Q: What does HISS give for a Si dangling bond (backed by three Si, a centre of the Pb family) with added S near the interface of SiO₂/Si(001) (model 3) (0.9 Å from interface 1 on the Si side) (remark: one site in one model; one charge is only metastable; a lower structure may be missing; the passivant also bonds to other atoms; its rebonding leaves an atom further out short of a bond; the same calculation in HSE06 missed its lab check)?
A: The trap energy E_T − E_V for the 0/-1 transition, referenced to the Si valence band is 1.51 eV.

Q: What does TASK give for interstitial O near the interface of HfO2/SiO2 on Si(110) (1.6 Å into the amorphous HfO2 from interface 3, the second interface of SiO2 with HfO2, bonded to 2 Hf + 1 O at charge 0, bonded to 3 Hf at charge -2) (remark: one site in one model; one charge is only metastable; the defect moves or rebonds away from this site; its depth differs with its charge; the same calculation in HSE06 missed its lab check)?
A: The trap energy E_T − E_V for the -1/-2 transition, referenced to the Si valence band is -1.30 eV.